With DFT (PBEsol), we obtain for Mn8Si (I4/mmm) an energy of formation of -0.1 eV per atom.
With r2SCAN+rVV10, we obtain for Cr3OsS4 (P-1) (remark: doubtful: it includes the strain energy of another functional's geometry) an energy of formation of -0.4 eV per atom.
Calculations on AgInP2Se6 (P-31c) with rVV10 yield an energy of formation of -0.2 eV per atom.
With DFT (PBEsol), we obtain for Nb4CrN5 (I4/m) an energy of formation of -1.0 eV per atom.